HSE06 predicts that the (110) surface of Ag9Cu in P4/mmm (6.1 Å film) has a computed band-gap energy of 0.00 eV.
HSE12 predicts that a two-dimensional structure of MoS₄V in Cm (number of layers: 1) has a computed band-gap energy of 0.00 eV.
HSE06 gives TaMoRuRh5 in Amm2 a computed band-gap energy of 0.00 eV.
HSE06+D3 gives TaNb2VS10 in Pm a computed band-gap energy of 1.54 eV.
HSE06 gives the (100) face of PtRuTa₂ in I4/mmm (d_slab = 4.0 Å) a computed band-gap energy of 0.00 eV.
r2SCAN predicts that the (100) surface of Mg4MnSTe4 in I-4 (9.8 Å film) has a computed band-gap energy of 1.54 eV.
r2SCAN predicts that the (010) surface of CaMg2Cu2 in Cmc21 (9.0 Å film) has a computed band-gap energy of 0.00 eV.
HSE06 gives the (110) face of Al₅Cu₂Ni₂Ru in P4/mmm (d_slab = 8.4 Å) a computed band-gap energy of 0.00 eV.
HSE06 gives the (101) face of IrNb₃Pt₂ in P4/mmm (d_slab = 5.5 Å) a computed band-gap energy of 0.00 eV.
HSE06 gives the (110) face of Al₂Ir₃Mo in P4/mmm (d_slab = 4.1 Å) a computed band-gap energy of 0.00 eV.
HSE03 predicts that Ag5Te2Se in C2/c has a computed band-gap energy of 0.00 eV.
r2SCAN gives ZrHf2Se6 in P-31m a computed band-gap energy of 0.74 eV.
r2SCANh predicts that Nb₄O₁₅Pb₂Sr₃ in P3m1 has a computed band-gap energy of 4.04 eV.
HSE06 gives Hg2ZnTe3 in P3m1 a computed band-gap energy of 0.42 eV.
HSEsol predicts that the (11-20) surface of Co6PdNi in P3m1 (5.0 Å film) has a computed band-gap energy of 0.00 eV.
optB86b-vdW predicts that a (110) surface slab of Pd₃PtW₂ (approximately 9 Å thick, indexed in the unit cell of the ordered structure) has a computed band-gap energy of 0.00 eV.
PBEsol predicts that a (100) surface slab of PtSeSn (≈9 Å thick, Sn → Pb substitution at the outermost Sn sites) has a computed band-gap energy of 0.00 eV.
HSE06 gives NbPdTiZn in P4mm a computed band-gap energy of 0.00 eV.
PBEsol gives a (001) surface slab of GeScTb (≈8 Å thick, Tb → Er substitution at the outermost Tb sites) a computed band-gap energy of 0.00 eV.
HSE06 gives AsBa₃Ir₃NiRu₂Sb₅ in P1 a computed band-gap energy of 0.00 eV.
HISS gives the (10-10) surface of Fe5Sn in P-3m1 (14.2 Å film) a computed band-gap energy of 0.00 eV.
HSE12s predicts that HgLa₂Rh₃ in R3̄m has a computed band-gap energy of 0.00 eV.
HSE06 gives Ca₄HgMnO₆ in C2/m a computed band-gap energy of 1.77 eV.
LDA predicts that a sheet of Hf3TiS2Se6 in C2 (2 layers) (remark: doubtful: the gap is so narrow that the bands may be crossed or inverted) has a computed band-gap energy of 0.13 eV.
HSE06 gives AgHfZn in I4mm a computed band-gap energy of 0.00 eV.
HSE06 gives a (100) film of AuCu2In4 (about 11 Å thick (on the ordered crystal's own axes), with Ag for the outermost In) a computed band-gap energy of 0.00 eV.
SOGGA gives a (010) surface slab of AcLaS₄ (thickness t ≈ 8 Å (ordered-cell indices), Lu substitution at the outermost Ac sites) a computed band-gap energy of 1.13 eV.
HSE06 predicts that the (001) face of Bi₂GaIn₆ in C2/m (d_slab = 7.9 Å) has a computed band-gap energy of 0.00 eV.
SCAN+rVV10 gives CrMoN₂NbW in P4mm a computed band-gap energy of 0.00 eV.
HSEsol predicts that ordered Hf₀.₇₅Ti₀.₂₅Se₂ in R3̄m has a computed band-gap energy of 0.64 eV.
r2SCAN gives the (001) face of O₅Sc₄ in I4/m (d_slab = 8.6 Å) a computed band-gap energy of 0.00 eV.
r2SCAN gives the (010) face of Br₂Li₅N in Immm (d_slab = 6.0 Å) a computed band-gap energy of 2.44 eV.